Computed values

Compound  Symmetry  Case  Theory  Result
PbHgZn2Se4  P3m1  -  GGA-PBEsol  electron effective mass 0.54 m0
Ni3PtSr2  R-3m  -  GGA-PBEsol  V/N 17.0 A^3/atom
carbon disulphide  P42/mnm  -  DFT-LDA  V/N 22.8 A^3/atom
CLaRe2Si2Y  Cm  -  PET-OMat-S (machine-learned potential)  ΔEf -0.60 eV/atom
KMoO6Os  P-31m  -  GGA-PBEsol  near-Fermi-level density of states (DOS, window half-width ≈ 0.4 eV) 0.461 states/eV per atom; spin polarisation in the vicinity of the Fermi level 5.65 %; largest atomic spin magnetic moment 0.196 μB
Au4In4Ni3PdPt4  I4mm  -  PET-OMat-S (machine-learned potential)  lowest zone-centre optic mode frequency (negative when imaginary) 46.85 cm-1
Fe2MnNi  Fm-3m  using the Fe2MnPt cell parameters  r²SCAN  average nearest-neighbor distance 2.589 Å; mean bond length between the Ni site and its 8 nearest neighbours 2.589 Å
GeLi2MgTe4  I-4  -  WC  V/N 31.4 A^3/atom
copper(I) dicyanamide  Cmcm  strained +1.2% in shear between [001] and [100]  HSE06+BSE  median energy of optical excitations 5.225 eV
tin ditelluride  Pa-3  (111) biaxial strain, ε = -3%  GGA-PBEsol  V/N 34.4 A^3/atom
Al2Fe3Ti  P4/mmm  (001) biaxial strain, ε = -2.4%  PBEsol+DMFT  largest lasting magnetic moment of any d shell in the paramagnetic regime 0.733 μB; largest unscreened (instantaneous) d-shell local moment 1.773 μB; quasiparticle mass enhancement 1.630
Pt3Sn  Pmmn  -  GGA-PBEsol  calculated energy band gap 0.00 eV